Simulation summary

Within HSE06 at r²SCAN's lattice, a sulfur–nitrogen defect pair (S_Si–N_i) in diamond cubic Si (Fd-3m) (charge +1, Cs symmetry, local vibrational mode: the 3rd highest of 3, mostly of atoms other than the defect's N and S) is found to have a harmonic wavenumber (64-site cell, one k-point) of 612 cm-1.
An arsenic–carbon defect pair (As_Si–C_O) in alpha-quartz SiO2 (P3221) (charge 0, C1 symmetry, local vibrational mode: the highest of 2, mainly a stretch of O-C) was studied in PBEsol at r²SCAN's lattice (remark: its lab check passed, but had no case like this), where its harmonic wavenumber equals 1322 cm-1.